DFT results

| compound | symmetry | system | functional | mean outward shift of the defect site's first shell of neighbours [Å] | largest shift of a host atom [Å] |
|---|---|---|---|---|---|
| Zr2Ta2MoC5 | C2/m | V_Zr^× center, periodic cell with 30 atoms | PBEsol | 0.029 | 0.139 |
| Au5In6Sb4 | P1 | V_Au^× center (site 4 of 5), periodic cell with 30 atoms | r2SCAN | -0.154 | 0.445 |
| Ta2Mo2Se7Te | Pm | neutral Se-on-Mo antisite (next to 5 Se and 1 Te), 24-atom cell | r2SCAN+rVV10 | 0.169 | 0.405 |
| MgRh2Si | Fm-3m | Si_Mg^× center, periodic cell with 32 atoms | r2SCAN | -0.102 | 0.102 |
| Sr2Pt4CuAl3 | P-4m2 | neutral Al vacancy (4-fold site), 30-atom cell | r2SCAN | 0.136 | 0.178 |
| MoVS3Se | Pmm2 | neutral Se-on-S antisite (site 3 of 3), 24-atom cell | r2SCAN+D3(BJ) | 0.035 | 0.036 |
| BaInAuGe2 | I4mm | V_Au^× center, periodic cell with 25 atoms | r2SCAN | -0.113 | 0.161 |
| Cd5Zn3S7Se | P3m1 | V_Cd^× center (site 3 of 5), periodic cell with 48 atoms | r2SCAN | -0.182 | 0.198 |
| W2ReO9 | Cmmm | Re_W^× center, periodic cell with 24 atoms | r2SCAN | -0.019 | 0.033 |
| Sr2CaNbO6 | P2_1/c | Sr_Ca^× center, periodic cell with 40 atoms | r2SCAN | 0.092 | 0.199 |
| Ga6Al2P3As5 | Pm | neutral As vacancy (site 2 of 5), 32-atom cell | r2SCAN | -0.171 | 0.424 |
| Mo2V2S5Te3 | P3m1 | v_Te^× center (site 1 of 3), periodic cell with 36 atoms | r2SCAN+rVV10 | -0.084 | 0.097 |